First-principles data

r²SCAN+SOC predicts that a neutral Ga vacancy (next to 2 P and 2 Sb) in InGaPSb (Pmm2) (32-atom cell, from the pure elements) (remark: doubtful: it includes the strain energy of another functional's geometry) has a formation energy E_f of 2.5 eV. DFT (PBEsol) gives a neutral Y vacancy (site 3 of 3) in MgY5Sc4 (P4/mmm) (40-atom cell, from the pure elements) a formation energy E_f of 1.9 eV. HSE06 hybrid DFT predicts that a neutral germanium-site vacancy (3-fold site) in monoclinic Ge2PdSr2 (No. 12) (pure-element reservoirs, 30-atom supercell) (remark: doubtful: it includes the strain energy of another functional's geometry) has a formation energy E_f of 1.6 eV. vdW-DF2 predicts that a neutral gold-site vacancy (site 4 of 4) in trigonal Au4Ga3Sn3 (No. 156) (pure-element reservoirs, 40-atom supercell) (remark: doubtful: it includes the strain energy of another functional's geometry) has a formation energy E_f of -0.7 eV. r2SCAN meta-GGA gives a neutral copper-site vacancy (next to 5 Ag and 7 Cu) in triclinic Ag3Cu4 (No. 1) (Cu-rich case, periodic cell with 35 atoms) a formation energy E_f of 0.8 eV. HSE06 hybrid DFT predicts that neutral interstitial nitrogen in monoclinic Ca6Ge2O (No. 14) (pure-element reservoirs, 36-atom supercell) (remark: doubtful: it includes the strain energy of another functional's geometry) has a formation energy E_f of -2.9 eV. r2SCAN meta-GGA predicts that a neutral oxygen-site vacancy (site 2 of 2) in tetragonal As2LaO8Sr (No. 82) (pure-element reservoirs, 24-atom supercell) has a formation energy E_f of -1.5 eV. DFT (PBEsol) gives a neutral copper-site vacancy in tetragonal Cu4KS3 (No. 123) (pure-element reservoirs, 32-atom supercell) a formation energy E_f of 0.3 eV.